Simulation summary

| crystal | symmetry | case | method | result |
|---|---|---|---|---|
| MgSiS3 | - | sheet, two layers, parallel, S over a deeper S | rev-vdW-DF2 | calculated VBM–CBM gap 0.00 eV |
| monoclinic GeNiPdSi | P2_1, No. 4 | 2/2 SL | DFT (PBEsol) | density of electronic states g(E) within roughly 0.4 eV on either side of the Fermi level 0.312 states/eV per atom |
| S2W | - | two-dimensional (2D) nanosheet | PBE+D3(BJ) | ΔHf -0.85 eV per atom |
| orthorhombic BrClLa2Te2 | Pmc2_1, No. 26 | 1/1 SL | DFT (PBEsol) | reciprocal of the direction-averaged inverse hole effective mass 0.564 m_0 |